{"formula": "Heusler MnRu2Si", "xc": "DFT-r2SCAN", "bulk modulus B0 [GPa]": 258}
{"formula": "KTaO2(TeO3)", "sg": "P21/m", "xc": "DFT-r2SCAN", "bulk modulus B0 [GPa]": 71}
{"formula": "Al4C5N4Nb5", "sg": "R3m", "xc": "DFT-r2SCAN", "bulk modulus B0 [GPa]": 256}
{"formula": "Ga3Li2MnNi4", "sg": "R-3m", "xc": "DFT-r2SCAN", "bulk modulus B0 [GPa]": 116}
{"formula": "FeO3Si bridgmanite", "xc": "DFT-r2SCAN", "bulk modulus B0 [GPa]": 272, "measured": "FeO3Si (ferrosilite, Pbca): bulk modulus 101 GPa (298 K, adiabatic, Voigt-Reuss-Hill average)"}
{"formula": "Au3CsP6", "sg": "P2/m", "xc": "DFT-r2SCAN", "bulk modulus B0 [GPa]": 31}
{"formula": "OsIr", "sg": "Pmma", "xc": "DFT-PBE", "bulk modulus B0 [GPa]": 376}
{"formula": "BeO4W", "sg": "I4_1/a", "case": "no spin", "xc": "DFT-r2SCAN", "bulk modulus B0 [GPa]": 250}
{"formula": "CdO3Te", "sg": "Aem2", "xc": "r2SCAN+rVV10", "bulk modulus B0 [GPa]": 83}
{"formula": "F3La", "sg": "P6_3/mmc", "xc": "DFT-r2SCAN", "bulk modulus B0 [GPa]": 122, "measured": "F3La (P-3c1): bulk modulus 100 GPa"}
{"formula": "Co5EuP3", "sg": "Cmcm", "xc": "DFT-PBE", "bulk modulus B0 [GPa]": 174}
{"formula": "HgPdPt2", "sg": "R-3m", "case": "no spin", "xc": "DFT-r2SCAN", "bulk modulus B0 [GPa]": 191}